Task: estimate the MGGAC result for Ag3Al2GaS6 (P31m) (remark: doubtful).
Answer: mean electron mass 0.47 m_e

Task: estimate the DFT-r2SCAN result for Mg4Te3S (Cm).
Answer: mean electron mass 0.29 m_e

Task: estimate the DFT-r2SCAN result for In3Ga3PAs5 (Pmm2, #25).
Answer: mean electron mass 0.04 m_e

Task: estimate the DFT-r2SCAN result for Ca4N2HI (R-3m, #166).
Answer: mean electron mass 0.77 m_e

Q: What does DFT-r2SCAN give for InAl3P2Sb2 (P3m1, #156)?
A: The mean electron mass is 0.23 m_e.

Q: What does DFT (LDA) give for Tl2SBr3Cl3 (Fmm2, #42)?
A: The mean electron mass is 0.34 m_e.

Q: What does DFT-HSE06 give for Sc2AlN3 (Pmmn, #59)?
A: The mean electron mass is 0.35 m_e.

Task: estimate the DFT-PBEsol result for Cs2Ag2HfS4 (C222, #21).
Answer: mean electron mass 0.34 m_e